First-principles data

Task: estimate the Boltzmann equation in r2SCAN result for CuZn2GaTe4 (I-42m).
Answer: off-diagonal share of the lattice thermal conductivity at 300 K from r2SCAN Boltzmann transport 1.04 %, lattice thermal conductivity anisotropy ratio κ_max/κ_min at 300 K (BTE, r2SCAN) 1.02, lowest principal lattice thermal conductivity at 300 K from the phonon Boltzmann equation with r2SCAN force constants 12.05 W m⁻¹ K⁻¹, mean phonon Γ/ω at 300 K (r2SCAN BTE) 0.99 % and κ_l,avg at T = 300 K (r²SCAN) 12.2 W m⁻¹ K⁻¹

Q: What does Boltzmann equation in r2SCAN give for Zn2TeO5 (C2/c)?
A: The off-diagonal share of the lattice thermal conductivity at 300 K from r2SCAN Boltzmann transport is 14.45 %, the lattice thermal conductivity anisotropy ratio κ_max/κ_min at 300 K (BTE, r2SCAN) is 1.61, the lowest principal lattice thermal conductivity at 300 K from the phonon Boltzmann equation with r2SCAN force constants is 2.59 W m⁻¹ K⁻¹, the mean phonon Γ/ω at 300 K (r2SCAN BTE) is 3.04 % and the κ_l,avg at T = 300 K (r²SCAN) is 3.4 W m⁻¹ K⁻¹.

Task: estimate the Boltzmann equation in r2SCAN+rVV10 result for pyrite-type MgTe2.
Answer: off-diagonal share of the lattice thermal conductivity at 300 K from r2SCAN Boltzmann transport 2.00 %, lattice thermal conductivity anisotropy ratio κ_max/κ_min at 300 K (BTE, r2SCAN) 1.00, lowest principal lattice thermal conductivity at 300 K from the phonon Boltzmann equation with r2SCAN force constants 4.39 W m⁻¹ K⁻¹, mean phonon Γ/ω at 300 K (r2SCAN BTE) 1.40 % and average lattice thermal conductivity at 300 K (r2SCAN+rVV10) 4.4 W m⁻¹ K⁻¹

Task: estimate the Boltzmann equation in r2SCAN result for ordered Hg0.75Cd0.25Te (P-43m).
Answer: off-diagonal share of the lattice thermal conductivity at 300 K from r2SCAN Boltzmann transport 10.84 % and mean phonon Γ/ω at 300 K (r2SCAN BTE) 6.43 %

Task: estimate the Boltzmann equation in r2SCAN result for Cu2ZrSe2S (C2/m).
Answer: off-diagonal share of the lattice thermal conductivity at 300 K from r2SCAN Boltzmann transport 9.36 %, lattice thermal conductivity anisotropy ratio κ_max/κ_min at 300 K (BTE, r2SCAN) 2.12, lowest principal lattice thermal conductivity at 300 K from the phonon Boltzmann equation with r2SCAN force constants 1.00 W m⁻¹ K⁻¹, mean phonon Γ/ω at 300 K (r2SCAN BTE) 5.06 % and Tr(κ_L)/3 at 300 K from DFT (r2SCAN) and the Boltzmann transport equation 1.64 W m⁻¹ K⁻¹

Q: What does Boltzmann equation in r2SCAN give for Y2TeS2 (Immm)?
A: The off-diagonal share of the lattice thermal conductivity at 300 K from r2SCAN Boltzmann transport is 1.90 %, the ratio of the largest to the smallest principal lattice thermal conductivity at 300 K calculated with r2SCAN is 1.71, the smallest principal value of the lattice thermal conductivity tensor at 300 K calculated with the r²SCAN functional is 3.55 W m⁻¹ K⁻¹, the mean fractional phonon linewidth ⟨Γ/ω⟩ at T = 300 K from r²SCAN is 4.9 % and the Tr(κ_L)/3 at 300 K from DFT (r2SCAN) and the Boltzmann transport equation is 5.07 W m⁻¹ K⁻¹.

Task: estimate the Boltzmann equation in r2SCAN result for In2CS (I-42d).
Answer: off-diagonal share of the lattice thermal conductivity at 300 K from r2SCAN Boltzmann transport 0.73 %, lattice thermal conductivity anisotropy ratio κ_max/κ_min at 300 K (BTE, r2SCAN) 1.11, lowest principal lattice thermal conductivity at 300 K from the phonon Boltzmann equation with r2SCAN force constants 14.96 W m⁻¹ K⁻¹, mean fractional phonon linewidth ⟨Γ/ω⟩ at T = 300 K from r²SCAN 0.7 % and κ_l,avg at T = 300 K (r²SCAN) 15.53 W m⁻¹ K⁻¹

Task: estimate the Boltzmann equation in r2SCAN result for Cu2InBSe4 (I-4).
Answer: off-diagonal share of the lattice thermal conductivity at 300 K from r2SCAN Boltzmann transport 4.15 %, lattice thermal conductivity anisotropy ratio κ_max/κ_min at 300 K (BTE, r2SCAN) 1.03, lowest principal lattice thermal conductivity at 300 K from the phonon Boltzmann equation with r2SCAN force constants 3.23 W m⁻¹ K⁻¹, mean phonon Γ/ω at 300 K (r2SCAN BTE) 3.09 % and Tr(κ_L)/3 at 300 K from DFT (r2SCAN) and the Boltzmann transport equation 3.30 W m⁻¹ K⁻¹

Q: What does Boltzmann equation in r2SCAN give for wurtzite-stannite Cu2ZnGeS4 (Pmn21)?
A: The off-diagonal share of the lattice thermal conductivity at 300 K from r2SCAN Boltzmann transport is 2.03 %, the lattice thermal conductivity anisotropy ratio κ_max/κ_min at 300 K (BTE, r2SCAN) is 1.22, the smallest principal value of the lattice thermal conductivity tensor at 300 K calculated with the r²SCAN functional is 7.57 W m⁻¹ K⁻¹, the mean phonon Γ/ω at 300 K (r2SCAN BTE) is 2.62 % and the Tr(κ_L)/3 at 300 K from DFT (r2SCAN) and the Boltzmann transport equation is 8.57 W m⁻¹ K⁻¹.

Q: What does Boltzmann equation in r2SCAN+rVV10 give for Ga2TeS2 (I41md)?
A: The off-diagonal share of the lattice thermal conductivity at 300 K from r2SCAN Boltzmann transport is 1.85 %, the lattice thermal conductivity anisotropy ratio κ_max/κ_min at 300 K (BTE, r2SCAN) is 1.06, the lowest principal lattice thermal conductivity at 300 K from the phonon Boltzmann equation with r2SCAN force constants is 4.41 W m⁻¹ K⁻¹, the mean phonon Γ/ω at 300 K (r2SCAN BTE) is 1.08 % and the Tr(κ_L)/3 at 300 K from DFT (r2SCAN) and the Boltzmann transport equation is 4.50 W m⁻¹ K⁻¹.

Q: What does Boltzmann equation in r2SCAN give for PbTi2O5 (Pmmn)?
A: The off-diagonal share of the lattice thermal conductivity at 300 K from r2SCAN Boltzmann transport is 16.40 %, the lattice thermal conductivity anisotropy ratio κ_max/κ_min at 300 K (BTE, r2SCAN) is 2.94, the lowest principal lattice thermal conductivity at 300 K from the phonon Boltzmann equation with r2SCAN force constants is 1.37 W m⁻¹ K⁻¹, the mean phonon Γ/ω at 300 K (r2SCAN BTE) is 3.89 % and the κ_l,avg at T = 300 K (r²SCAN) is 2.8 W m⁻¹ K⁻¹.

Q: What does Boltzmann equation in r2SCAN give for ordered Mg0.25Zn0.75Te (I-42m)?
A: The off-diagonal share of the lattice thermal conductivity at 300 K from r2SCAN Boltzmann transport is 0.83 %, the lattice thermal conductivity anisotropy ratio κ_max/κ_min at 300 K (BTE, r2SCAN) is 1.06, the lowest principal lattice thermal conductivity at 300 K from the phonon Boltzmann equation with r2SCAN force constants is 12.01 W m⁻¹ K⁻¹, the mean phonon Γ/ω at 300 K (r2SCAN BTE) is 0.98 % and the κ_l,avg at T = 300 K (r²SCAN) is 12.5 W m⁻¹ K⁻¹.

Task: estimate the Boltzmann equation in r2SCAN result for CsPt2S3 (R-3m).
Answer: off-diagonal share of the lattice thermal conductivity at 300 K from r2SCAN Boltzmann transport 4.65 %, lattice thermal conductivity anisotropy ratio κ_max/κ_min at 300 K (BTE, r2SCAN) 7.47, lowest principal lattice thermal conductivity at 300 K from the phonon Boltzmann equation with r2SCAN force constants 0.50 W m⁻¹ K⁻¹, mean phonon Γ/ω at 300 K (r2SCAN BTE) 1.22 % and κ_l,avg at T = 300 K (r²SCAN) 2.66 W m⁻¹ K⁻¹

Q: What does Boltzmann equation in r2SCAN give for scheelite-type SrWO4?
A: The off-diagonal share of the lattice thermal conductivity at 300 K from r2SCAN Boltzmann transport is 8.04 %, the lattice thermal conductivity anisotropy ratio κ_max/κ_min at 300 K (BTE, r2SCAN) is 1.05, the smallest principal value of the lattice thermal conductivity tensor at 300 K calculated with the r²SCAN functional is 3.02 W m⁻¹ K⁻¹, the mean phonon Γ/ω at 300 K (r2SCAN BTE) is 2.24 % and the Tr(κ_L)/3 at 300 K from DFT (r2SCAN) and the Boltzmann transport equation is 3.12 W m⁻¹ K⁻¹.
Measurements on it find a thermal conductivity of 3 W/(m K) (single crystal, 298 K).

Q: What does Boltzmann equation in r2SCAN give for MgS (F-43m)?
A: The off-diagonal share of the lattice thermal conductivity at 300 K from r2SCAN Boltzmann transport is 0.45 %, the lattice thermal conductivity anisotropy ratio κ_max/κ_min at 300 K (BTE, r2SCAN) is 1.00, the lowest principal lattice thermal conductivity at 300 K from the phonon Boltzmann equation with r2SCAN force constants is 43.27 W m⁻¹ K⁻¹, the mean phonon Γ/ω at 300 K (r2SCAN BTE) is 0.63 %, the Tr(κ_L)/3 at 300 K from DFT (r2SCAN) and the Boltzmann transport equation is 43.27 W m⁻¹ K⁻¹ and the r²SCAN κ_l,avg at T = 300 K and grain size d = 20 nm is 10.19 W m⁻¹ K⁻¹.

Q: What does Boltzmann equation in r2SCAN give for ZrW2O8 (C2/c)?
A: The off-diagonal share of the lattice thermal conductivity at 300 K from r2SCAN Boltzmann transport is 22.48 %, the lattice thermal conductivity anisotropy ratio κ_max/κ_min at 300 K (BTE, r2SCAN) is 1.45, the lowest principal lattice thermal conductivity at 300 K from the phonon Boltzmann equation with r2SCAN force constants is 1.71 W m⁻¹ K⁻¹, the mean phonon Γ/ω at 300 K (r2SCAN BTE) is 2.79 % and the κ_l,avg at T = 300 K (r²SCAN) is 2.15 W m⁻¹ K⁻¹.
Experiment gives ZrW2O8 (P213) a thermal conductivity of 0.8 W/(m K) (298 K).